{"compound": "diamond cubic Si", "space_group": "Fd-3m", "system": "As on Si's site, charge +1, atom: Si with 3 Si at 2.36 Å and 1 As at 2.42 Å, 2.4 Å from the defect", "method": "HSE06 ΔSCF on r²SCAN geometries", "remark": "such values missed their lab check; one k-point can split like atoms by about 0.3 eV; the frozen core may make Si's shifts 10 to 20% too large", "core-level Si 2p binding-energy shift (relative to the perfect crystal) [eV]": 0.82}